First-principles data

crystal & system & theory & remark & result \\
\hline
reaction of [TaO(OH)$_{3}$(H$_{2}$O)$_{2}$] with NO$_{3}$⁻ and H⁺ in water to give [Ta(NO$_{3}$)(OH)$_{4}$(H$_{2}$O)] and H$_{2}$O & ligand, in any protonation state: nitrate & DLPNO-CCSD(T)/CBS//B3LYP-D4 plus ωB97M-V/SMD solvation with no outer waters and a literature proton hydration energy & not checked against measurements, and ωB97M-V/SMD's mean absolute error on binding constants is 8.1 log units & log10 of the equilibrium constant at 25 °C 0.2 \\
substitution step from [Si(OH)$_{4}$] + C$_{3}$H$_{6}$O$_{3}$ to [Si(C$_{3}$H$_{5}$O$_{3}$)(OH)$_{3}$] + H$_{2}$O in water & ligand, in any protonation state: L-lactate & LC-ωPBE-D3(BJ)/SMD//B3LYP-D4 with no outer waters & not checked against measurements, and ωB97M-V/SMD's mean absolute error on binding constants is 8.1 log units & log10 of the equilibrium constant at 25 °C -2.5 \\
complexation reaction [SiF(OH)$_{3}$] + HF → [SiF$_{2}$(OH)$_{2}$(H$_{2}$O)] in water & - & r2SCAN-D4/SMD//B3LYP-D4 with 12 explicit outer waters & not checked against measurements, and ωB97M-V/SMD's mean absolute error on binding constants is 1.8 log units & log10 of the equilibrium constant at 25 °C -0.9 \\
exchange reaction HF + [WF$_{6}$(OH)]⁻ ⇌ H$_{2}$O + [WF$_{7}$]⁻ in aq. solution & - & ωB97M-V/SMD//B3LYP-D4 with no outer waters & not checked against measurements, and ωB97M-V/SMD's mean absolute error on binding constants is 8.1 log units & log10 of the equilibrium constant at 25 °C 2.1; standard Gibbs energy of reaction at 25 °C -12.0 kJ/mol \\